amorphous Ga-Zn oxide (Ga:Zn = 2:1), Ga atom (bonded to 4 O at 1.86 to 1.89 Å), defect-free, quenched sample 1
functional: r²SCAN
remark: such values missed their lab check; a learned potential made the glass
quadrupole coupling C_Q of ⁷¹Ga: -13.1 MHz
field-gradient asymmetry η: 0.25

low-density amorphous InGaZnO4 (4.75 g/cm³), Ga atom (with a share of the trapped electrons; neighbours O at 1.84, 1.84 and 1.95 Å; nearest metal In at 2.68 Å; 1.63 Å from the defect) at an O vacancy (charge 0; the missing O was bonded to 1 In and 2 Ga; nearest metals In at 1.6 Å, Ga at 1.6 Å, Ga at 2.5 Å, Ga at 3.3 Å and Ga at 3.6 Å)
functional: r²SCAN
remark: such values missed their lab check; a learned potential made the glass; includes a lasting rearrangement of the glass
quadrupole coupling C_Q of ⁷¹Ga: 16.1 MHz
field-gradient asymmetry η: 0.21

Ga2O3 in the amorphous phase, Ga atom (bonded to 5 O; 3.88 Å from the defect) at an O vacancy (charge +2; the missing O was bonded to 3 Ga; nearest metals Ga at 2.2 Å, Ga at 2.4 Å, Ga at 2.7 Å, Ga at 3.4 Å and Ga at 3.5 Å)
functional: HSE06 on r2SCAN geometries
remark: such values missed their lab check; a learned potential made the glass
quadrupole coupling C_Q of ⁷¹Ga: 10.6 MHz

amorphous In-Ga-Zn-O (In:Ga:Zn = 3:1:2), Ga atom (bonded to 5 O; to 4 O without the defect; 3.12 Å from the defect) at an O vacancy holding two H (charge +2; as one H on metal and a hydroxyl; the missing O was bonded to 2 In, 1 Ga and 1 Zn; nearest metals In at 2.0 Å, In at 2.2 Å, Ga at 2.2 Å, Zn at 2.9 Å and Ga at 3.4 Å)
functional: LAK on r2SCAN geometries
remark: such values missed their lab check; a learned potential made the glass
quadrupole coupling C_Q of ⁷¹Ga: 24.1 MHz